First-principles data

gas-phase dissociative ionization e⁻ + CrO2(OEt)2 → CrO2(OEt)⁺ + OEt + 2 e⁻ by PBE0-D3(BJ)//ωB97X-D3(BJ) (remark: not checked against measurements; a structure keeps a stray imaginary mode) -> thermochemical threshold energy at 0 K 12.55 eV
As2Se3 (C2/m), Nb on As's site, on the 4i site with 6 Se neighbours at a mean 2.68 Å by DD-RSH-CAM (remark: this method missed its lab check) -> highest stable charge 2 e